| compound | case | functional | remark | smallest bond length d(Ir–Ir) [Å] | longest Ir–Ir bond length [Å] | Ir–Mo(ads) bond length [Å] |
|---|---|---|---|---|---|---|
| bare Ir(111) | surface Ir atom (bonded to 9 Ir, and to Mo of the adsorbate; 0.1 Å above the adsorbate-free surface's top heavy atom) beside the adsorbed product of the step MoO2Cl2 → MoOCl2* + O*, coverage 0.98 per nm² | r²SCAN+rVV10 | the product may have lower forms | 2.65 | 2.84 | 2.37 |